First-principles data

Within PBEsol, harmonic, LiTbTe2 (I4_1/amd, no. 141) is found to have a PBEsol average force constant of tellurium of 76 N/m.